According to GGA-PBEsol, cubic Hf3InN4 in Pm-3m, cubic has an a of 4.549 angstrom, a ρ of 12.46 g/cm3, a mean nearest-neighbor separation of 2.274 angstrom and an average distance from In to its 6 nearest neighbors of 2.274 angstrom.